{"formula": "glassy InGaZnO4", "case": "In atom (neighbours O at 2.10, 2.11, 2.17 and 2.41 Å; nearest metal Zn at 2.98 Å; 2.06 Å from the defect) with the most spin in its sphere at an O vacancy (charge +1; the missing O was bonded to 2 In and 1 Ga; nearest metals In at 2.1 Å, In at 2.2 Å, Ga at 3.0 Å, In at 3.2 Å and Ga at 3.5 Å)", "xc": "LAK on r2SCAN geometries", "remark": "a learned potential made the glass; it may ionize in a larger cell; this form is never the stable one in HSE06", "s contribution to the local spin moment in the PAW sphere [electrons]": 0.156, "α minus β p-electron population in the atom's PAW sphere [electrons]": 0.081, "net spin of d character in the atom's projector augmented-wave sphere [electrons]": -0.006}